HISS predicts that the complex formed by a silicon self-interstitial and a substitutional gold impurity (Si_{i}–Au_{Si}) in Si (total magnetization (μB): 1 for q = 0, 0 for q = -1, metastable minimum for q = -1) (remark: it has rearranged away from the named sites; one charge is never the lowest (negative U)) has a generalised configuration coordinate offset ΔQ between the 0 and -1 charge states of 0.23 amu^½ Å and a peak atomic displacement for the 0/-1 charge-state pair of 0.01 Å. HISS predicts that interstitial O in HfZrO4 (Pc) (net spin 0 μB at charge 0 and 1 μB at charge -1) (remark: one charge is never the lowest (negative U)) has a generalised configuration coordinate offset ΔQ between the 0 and -1 charge states of 3.65 amu^½ Å and a peak atomic displacement for the 0/-1 charge-state pair of 0.43 Å. DD-r2SCAN gives nickel at the yttrium position (Ni_{Y}) in cubic O3Y2 (Y site type: 6 × O at mean 2.28 Å, spin polarization 1 μB at q = +2 and 0 μB at q = +1, metastable minimum used for q = +2) (remark: the same atoms are lower as another defect) a generalised configuration coordinate offset ΔQ between the +2 and +1 charge states of 3.20 amu^½ Å and a peak atomic displacement for the +2/+1 charge-state pair of 0.18 Å. hybrid DFT (HSE06) predicts that interstitial C near the interface between nitrided SiO2 and the (11-20) face of 4H-SiC (located 0.1 Å from interface 2 within a-SiO2, at q = +2 bonded to 1 H + 1 N + 1 Si, at q = -2 bonded to 1 O + 2 Si) (remark: one site in one model; one charge is only metastable; includes a wider rearrangement of the stack; its rebonding leaves an atom further out short of a bond; the defect moves or rebonds away from this site; not converged with the cell's size; this method missed its lab check; includes rebonding) has a mass-weighted structural difference between the equilibrium geometries in charge states 0 and -2 of 21.3 amu^½ Å. hybrid DFT (HSE06) gives palladium at the tin position (Pd_{Sn}) in tetragonal rutile O2Sn (μ_tot(q = +1) = 1 μB, μ_tot(q = 0) = 0 μB) a generalised configuration coordinate offset ΔQ between the +1 and 0 charge states of 2.33 amu^½ Å and a peak atomic displacement for the +1/0 charge-state pair of 0.12 Å. DD-r2SCAN predicts that rhenium at the titanium position (Re_{Ti}) in antiferrodistortive O3SrTi (μ_tot(q = +2) = 1 μB, μ_tot(q = +1) = 2 μB) (remark: depends on the cell's size; may include a distortion of the host itself) has a generalised configuration coordinate offset ΔQ between the +2 and +1 charge states of 2.34 amu^½ Å and a peak atomic displacement for the +2/+1 charge-state pair of 0.11 Å. hybrid DFT (HSE06) predicts that a single oxygen vacancy near the interface between (100)-oriented orthorhombic Hf0.5Zr0.5O2 and the amorphous Al2O3 beneath it (interface 1 + 5.9 Å into o-Hf0.5Zr0.5O2, 1 hafnium + 2 zirconium neighbours) (remark: one site in one model; the defect moves or rebonds away from this site; this method missed its lab check; includes rebonding) has a mass-weighted structural difference between the equilibrium geometries in charge states +2 and 0 of 13.8 amu^½ Å. hybrid DFT (HSE06) predicts that oxygen interstitial near the interface between monoclinic ZrO2(001) and amorphous SiO2 (4.1 Å from interface 1 in a-SiO2, bonded to 2 Si for q = 0 and to 2 Si for q = -2) (remark: one site in one model; includes a wider rearrangement of the stack; the defect moves or rebonds away from this site; not converged with the cell's size; its depth differs with its charge; this method missed its lab check; includes rebonding) has a mass-weighted structural difference between the equilibrium geometries in charge states 0 and -2 of 19.6 amu^½ Å. hybrid DFT (HSE06) predicts that H_i in the interfacial region of SiO2 on Ge(001) (depth of 2.4 Å in amorphous SiO2 from interface 2, 1 O neighbor(s) in charge state +1, 1 H neighbor(s) in charge state -1) (remark: one site in one model; the defect moves or rebonds away from this site; its depth differs with its charge; this method missed its lab check; includes rebonding) has a mass-weighted structural difference between the equilibrium geometries in charge states +1 and -1 of 9.1 amu^½ Å. HISS gives the complex formed by indium at the hafnium position and fluorine at the oxygen position (In_{Hf}–F_{O}) in baddeleyite-type HfO2 (O site with Hf coordination number 3 and average bond distance 2.08 Å, supercell moment 1 μB for charge -1, 0 μB for charge -2) (remark: one charge is never the lowest (negative U); it has rearranged away from the named sites) a generalised configuration coordinate offset ΔQ between the -1 and -2 charge states of 12.85 amu^½ Å and a peak atomic displacement for the -1/-2 charge-state pair of 1.71 Å. HISS predicts that tin at the zinc position (Sn_{Zn}) in TeZn (μ_tot(q = +1) = 1 μB, μ_tot(q = 0) = 0 μB) has a generalised configuration coordinate offset ΔQ between the +1 and 0 charge states of 3.40 amu^½ Å and a peak atomic displacement for the +1/0 charge-state pair of 0.14 Å. hybrid DFT (HSE06) gives N replacing O near the interface of an amorphous Al2O3 layer on amorphous InGaZnO4 (a-InGaZnO4 side, 0.6 Å from interface 2, local coordination 1 Al + 1 Ga + 1 In) (remark: one site in one model; the glass itself may hold the carrier; includes a wider rearrangement of the stack; not converged with the cell's size; an unsure charge correction; its depth differs with its charge; this method missed its lab check; includes rebonding) a mass-weighted structural difference between the equilibrium geometries in charge states +5 and +1 of 34.4 amu^½ Å. hybrid DFT (HSE06) predicts that a calcium vacancy (V_{Ca}) in alpha-CaF2 (μ_tot(q = +1) = 1 μB, μ_tot(q = 0) = 0 μB) has a generalised configuration coordinate offset ΔQ between the +1 and 0 charge states of 4.64 amu^½ Å and a peak atomic displacement for the +1/0 charge-state pair of 0.70 Å. HISS predicts that the complex formed by interstitial hydrogen and a zinc vacancy (H_{i}–V_{Zn}) in OZn (μ_tot(q = +1) = 2 μB, μ_tot(q = 0) = 1 μB) has a generalised configuration coordinate offset ΔQ between the +1 and 0 charge states of 3.21 amu^½ Å and a peak atomic displacement for the +1/0 charge-state pair of 0.22 Å. hybrid DFT (HSE06) gives a Si monovacancy near the interface between HfO2 and Si(001) (0.3 Å into the Si from interface 2, the lower (001) face of Si against HfO2, at a site bonded to 2 O + 2 Si) (remark: one site in one model; includes a wider rearrangement of the stack; this method missed its lab check; includes rebonding) a mass-weighted structural difference between the equilibrium geometries in charge states +2 and 0 of 16.1 amu^½ Å. DD-r2SCAN predicts that Si on Hf's site in HfSiO4 (I41/amd) (net spin 2 μB at charge +2 and 1 μB at charge +1) (remark: the same atoms are lower as another defect) has a generalised configuration coordinate offset ΔQ between the +2 and +1 charge states of 2.81 amu^½ Å and a peak atomic displacement for the +2/+1 charge-state pair of 0.15 Å. DD-r2SCAN gives the complex formed by an oxygen vacancy and carbon at the silicon position (V_{O}–C_{Si}) in quartz (O2Si) (#154) (total magnetization (μB): 0 for q = +2, 1 for q = +1, metastable minimum for q = +1) (remark: one charge is never the lowest (negative U); an unsure charge correction) a generalised configuration coordinate offset ΔQ between the +2 and +1 charge states of 2.52 amu^½ Å and a peak atomic displacement for the +2/+1 charge-state pair of 0.38 Å. DD-r2SCAN gives an aluminum vacancy (V_{Al}) in rhombohedral AlLaO3 (μ_tot(q = +2) = 3 μB, μ_tot(q = +1) = 2 μB) (remark: the same atoms are lower as another defect; the spin is unsure) a generalised configuration coordinate offset ΔQ between the +2 and +1 charge states of 3.73 amu^½ Å and a peak atomic displacement for the +2/+1 charge-state pair of 0.28 Å. HISS predicts that the complex formed by a lattice vacancy and a substitutional beryllium impurity (V_{C}–Be_{C}) in cubic diamond (C) (μ_tot(q = +1) = 1 μB, μ_tot(q = 0) = 0 μB) has a generalised configuration coordinate offset ΔQ between the +1 and 0 charge states of 0.68 amu^½ Å and a peak atomic displacement for the +1/0 charge-state pair of 0.17 Å. hybrid DFT (HSE06) gives O vacancy close to the GaN(0001)/HfO2 interface (0.8 Å from the Ga-face GaN (0001) interface (interface 1) into the amorphous HfO2, bonded to 1 Ga + 2 Hf) (remark: one site in one model; one charge is only metastable; includes a wider rearrangement of the stack; not converged with the cell's size; this method missed its lab check; includes rebonding) a mass-weighted structural difference between the equilibrium geometries in charge states 0 and -2 of 27.7 amu^½ Å. HISS gives C on Si's site next to Cl on C's site in 4H-SiC (P63mc) (on the hexagonal site of C and the quasi-cubic site of Si, net spin 0 μB at charge +1 and 1 μB at charge 0) a generalised configuration coordinate offset ΔQ between the +1 and 0 charge states of 1.57 amu^½ Å and a peak atomic displacement for the +1/0 charge-state pair of 0.27 Å. hybrid DFT (HSE06) predicts that selenium at the oxygen position (Se_{O}) in monoclinic O2Zr (#14) (O site type: 4 × Zr at mean 2.21 Å, spin polarization 0 μB at q = +6 and 1 μB at q = +5, metastable minimum used for q = +6) (remark: it has rearranged away from the named sites; one charge is never the lowest (negative U); an unsure charge correction) has a generalised configuration coordinate offset ΔQ between the +6 and +5 charge states of 8.98 amu^½ Å and a peak atomic displacement for the +6/+5 charge-state pair of 0.74 Å. HISS gives P on Si's site next to a vacancy of Si in zinc-blende SiGe (F-43m) (an ordered alloy, net spin 0 μB at charge +1 and 1 μB at charge 0) (remark: the same atoms are lower as another defect; the spin is unsure) a generalised configuration coordinate offset ΔQ between the +1 and 0 charge states of 4.73 amu^½ Å and a peak atomic displacement for the +1/0 charge-state pair of 0.29 Å. DFT (r2SCAN) gives titanium at the zinc position (Ti_{Zn}) in SeZn (μ_tot(q = +1) = 1 μB, μ_tot(q = 0) = 2 μB) a generalised configuration coordinate offset ΔQ between the +1 and 0 charge states of 1.99 amu^½ Å and a peak atomic displacement for the +1/0 charge-state pair of 0.07 Å. hybrid DFT (HSE06) gives Ti on Si's site next to a vacancy of N in beta-Si3N4 (P63/m) (on the N site with 3 Si neighbours at a mean 1.73 Å, net spin 0 μB at charge -1 and 1 μB at charge -2, in a metastable form at charge -2) a generalised configuration coordinate offset ΔQ between the -1 and -2 charge states of 1.01 amu^½ Å and a peak atomic displacement for the -1/-2 charge-state pair of 0.10 Å. hybrid DFT (HSE06) predicts that interstitial H near the interface of GeO2 on Ge(111) (2.2 Å into the amorphous GeO2 from interface 1, bonded to 1 O at charge +1, bonded to 1 O at charge -1) (remark: one site in one model; includes a wider rearrangement of the stack; the H stays a proton, with its electrons on the stack's own atoms; this method missed its lab check; includes rebonding) has a mass-weighted structural difference between the equilibrium geometries in charge states +1 and -1 of 28.3 amu^½ Å. hybrid DFT (HSE06) predicts that a vacant As site close to the coherent, pseudomorphic Al0.25Ga0.75As/GaAs(001) interface (9.2 Å from the interface 1 plane, in GaAs, coordinated to 4 Ga) (remark: one site in one model; one charge is only metastable; this method missed its lab check) has a mass-weighted structural difference between the equilibrium geometries in charge states +3 and +1 of 14.7 amu^½ Å. DD-r2SCAN gives Be on Al's site next to a vacancy of N in wurtzite AlN (P63mc) (net spin 0 μB at charge 0 and 1 μB at charge -1) a generalised configuration coordinate offset ΔQ between the 0 and -1 charge states of 1.54 amu^½ Å and a peak atomic displacement for the 0/-1 charge-state pair of 0.15 Å. hybrid DFT (HSE06) gives an O vacancy near the interface of Al2SiO5 on GaN(0001) (2.6 Å into the amorphous Al2SiO5 from interface 1, the Ga face, (0001), of GaN against Al2SiO5, at a site bonded to 2 Si) (remark: one site in one model; a metastable level; a nearby site is lower; a lower state of another sort isn't counted; not converged with the cell's size; this method missed its lab check; includes rebonding) a mass-weighted structural difference between the equilibrium geometries in charge states +1 and 0 of 12.7 amu^½ Å. hybrid DFT (HSE06) predicts that a near-interfacial As vacancy in the HfO2/GaAs(001) heterostructure (Ga-terminated substrate) (4.7 Å from interface 1 toward the GaAs bulk, top cation-terminated (001) GaAs/HfO2 boundary, bonds to 4 Ga) (remark: one site in one model; the defect moves or rebonds away from this site; not converged with the cell's size; this method missed its lab check; includes rebonding) has a mass-weighted structural difference between the equilibrium geometries in charge states -1 and -3 of 13.5 amu^½ Å. DFT (r2SCAN) gives the complex formed by an oxygen vacancy and germanium at the aluminum position (V_{O}–Ge_{Al}) in alpha-Al2O3 (#167) (total magnetization (μB): 0 for q = +3, 1 for q = +2, metastable minimum for q = +2) (remark: one charge is never the lowest (negative U); the pair isn't bound at some charges) a generalised configuration coordinate offset ΔQ between the +3 and +2 charge states of 2.08 amu^½ Å and a peak atomic displacement for the +3/+2 charge-state pair of 0.17 Å. hybrid DFT (HSE06) gives the complex formed by an oxygen vacancy and sulfur at the oxygen position (V_{O}–S_{O}) in β-Ga2O3 (#12) (O sites with 3 Ga ligands, mean bond length 1.91 Å, and 3 Ga ligands, mean bond length 1.91 Å, net spin moment 1 μB when the charge is +1 and 0 μB when it is 0, metastable geometry at charge 0) (remark: one charge is never the lowest (negative U)) a generalised configuration coordinate offset ΔQ between the +1 and 0 charge states of 5.30 amu^½ Å and a peak atomic displacement for the +1/0 charge-state pair of 0.53 Å.